compound; space group; theory; result
Ba3Ac2PuN6; C2/m; r2SCAN; formation energy -1.0 eV/atom
orthorhombic Zn₅Ir₆Ge; Cmmm; r2SCAN; "electrons per atom (filled shells, Ir 5d) 8.4; band centre from the Fermi level (filled shells, Ir 5d) -2.56 eV; electrons per atom (filled shells, Zn 3d) 10; band centre from the Fermi level (filled shells, Zn 3d) -6.97 eV; electrons per atom (filled shells, Ge 4s) 1.4; band centre from the Fermi level (filled shells, Ge 4s) -10.21 eV"